Computed values

Q: What does r²SCAN give for orthorhombic tin monosulfide (space group No. 62) (pressure: 3 GPa)?
A: The calculated band-gap energy is 0.79 eV.
In experiments on SnS (Pnma) at ambient pressure, the band gap is 1.08 eV (300 K, optical absorption).

Q: What does PBEsol+DMFT give for MoV2S6 (space group R-3) (+0.8% uniaxial strain along [11-20])?
A: The calculated band-gap energy is 0.00 eV.

Task: estimate the HSE result for BiInNa₂I₆ (space group No. 146).
Answer: calculated band-gap energy 2.25 eV

Q: What does HSE give for scandium(III) sulfide (Sc₂S₃) (space group No. 15)?
A: The calculated band-gap energy is 1.93 eV.
Measurements on Sc2S3 (Fddd) find a band gap of 2.78 eV.